Computed values

Task: estimate the DFT (PBEsol) result for IrRh2Zn (I4/mmm).
Answer: density of states N(E) averaged over approximately E_F ± 0.4 eV 0.829 states/eV per atom

Task: estimate the DFT (r2SCAN) result for Zr5AgIn4 (P4/mmm, tetragonal).
Answer: density of states N(E) averaged over approximately E_F ± 0.4 eV 0.626 states/eV per atom

Task: estimate the HSE12 result for BaNi4Au8 (I4/mmm, tetragonal).
Answer: density of states N(E) averaged over approximately E_F ± 0.4 eV 0.306 states/eV per atom

Q: What does r2SCAN+rVV10 give for Mg3ZrCu8 (P3m1)?
A: The density of states N(E) averaged over approximately E_F ± 0.4 eV is 0.412 states/eV per atom.

Task: estimate the DFT (r2SCAN) result for a neutral zirconium-site vacancy (VZr) in Hf4ZrC2N3 (I4mm, tetragonal) (50-site supercell).
Answer: density of states N(E) averaged over approximately E_F ± 0.4 eV 0.231 states/eV per atom

Q: What does DFT (r2SCAN) give for a tungsten atom occupying a vanadium lattice site (W_V) (site 4 of 4) in V15Rh (Pm-3m, cubic) (substitution level 1/30)?
A: The density of states N(E) averaged over approximately E_F ± 0.4 eV is 1.337 states/eV per atom.

Q: What does hybrid DFT (HSE06) give for a neutral titanium antisite on the zirconium site (TiZr) in ordered Zr0.5Ti1.5N (Amm2, orthorhombic) (24-site supercell)?
A: The density of states N(E) averaged over approximately E_F ± 0.4 eV is 0.375 states/eV per atom.

Q: What does DFT (r2SCAN) give for a neutral yttrium-site vacancy (VY) in YSc2S3 (P-3m1, trigonal) (24-site supercell)?
A: The density of states N(E) averaged over approximately E_F ± 0.4 eV is 0.436 states/eV per atom.

Q: What does LAK give for RhCu7 (Fm-3m, cubic)?
A: The density of states N(E) averaged over approximately E_F ± 0.4 eV is 0.443 states/eV per atom.

Task: estimate the SCAN+rVV10 result for a magnesium atom occupying a molybdenum lattice site (MgMo) (6-fold site) in Mo3B2 (P4/mbm, tetragonal) (x_Mg = 16.7%).
Answer: density of states N(E) averaged over approximately E_F ± 0.4 eV 0.317 states/eV per atom

Task: estimate the hybrid DFT (HSE06) result for a zinc atom occupying a palladium lattice site (ZnPd) (next to 2 In and 10 Pd) in Pd5In (R32, rhombohedral) (substitution level 1/20) (remark: doubtful).
Answer: density of states N(E) averaged over approximately E_F ± 0.4 eV 0.369 states/eV per atom

Q: What does HLE17 give for NiCu5 (Amm2, orthorhombic)?
A: The density of states N(E) averaged over approximately E_F ± 0.4 eV is 0.348 states/eV per atom.

Task: estimate the MS1 result for a neutral La-on-Zr antisite in LaZr2CrN4 (P21/m) (32-atom cell).
Answer: density of states N(E) averaged over approximately E_F ± 0.4 eV 0.404 states/eV per atom, spin polarization ratio near the Fermi energy -9.87 % and net μ_spin per cell 7.29 μB

Q: What does WC give for Mn4NiAuN2 (P-6m2, hexagonal)?
A: The density of states N(E) averaged over approximately E_F ± 0.4 eV is 0.634 states/eV per atom, the spin polarization ratio near the Fermi energy is -31.44 % and the highest spin magnetic moment among all atomic sites is 2.747 μB.

Q: What does r2SCAN+SOC give for a neutral titanium-site vacancy (VTi) (3-fold site) in Ti4SnN2O (P-6m2, hexagonal) (32-site supercell)?
A: The density of states N(E) averaged over approximately E_F ± 0.4 eV is 0.483 states/eV per atom.

Task: estimate the TASK result for CoSn2 (I4/mcm, tetragonal).
Answer: density of states N(E) averaged over approximately E_F ± 0.4 eV 0.491 states/eV per atom